## a Si dangling bond (backed by three Si) with added H near the interface of HfO2/SiO2 on Si(001) (model 2), 0.8 Å into the Si from interface 1, the upper (001) face of Si against SiO2
HSE06 results
remark: one site in one model; shallow levels aren't counted; a lower structure may be missing
stable charge across the gap of Si: 0.00 e

## SiO2/Si(001), Si dangling bond (backed by three Si, a model of the Pb1 centre) with P in place of the Si near the interface, distance from interface 2 into the Si: 0.7 Å
HSE06 results
remark: one site in one model; shallow levels aren't counted
stable charge across the gap of Si: 0.00 e

## O vacancy close to the Si(001)/Si4O5N2 interface, 2-coordinated site (all Si) in amorphous Si4O5N2, 2.7 Å away from interface 2
r2SCAN results
remark: one site in one model; shallow levels aren't counted
stable charge across the gap of Si: 0.00 e

## Si dangling bond (backed by two Si and one O) with added NH2 near the interface of HfO2 on Si(001), 0.5 Å inside the Si from interface 1, where its top (001) surface meets HfO2
r2SCAN results
remark: one site in one model; shallow levels aren't counted; a lower structure may be missing
stable charge across the gap of Si: 0.00 e

## V_O near an interface of Hf0.5Zr0.5O2/SiO2/Si(001), 2.3 Å into the amorphous SiO2 from interface 3, the second interface of SiO2 with Hf0.5Zr0.5O2, at a site bonded to 2 Si
r2SCAN results
remark: one site in one model; shallow levels aren't counted
stable charge across the gap of Si: 0.00 e

## Si dangling bond (backed by two N and one O) with added H near the interface of Si2N2O on Si(001), in the amorphous Si2N2O, 3.5 Å away from interface 1
HSE06 results
remark: one site in one model; shallow levels aren't counted; a lower structure may be missing
stable charge across the gap of Si: 0.00 e

## near-interface N-Si2 dangling bond in the Si3N4/Si(001) system, distance from interface 2 into the Si: 0.1 Å
r2SCAN results
remark: one site in one model; shallow levels aren't counted
stable charge across the gap of Si: -1 e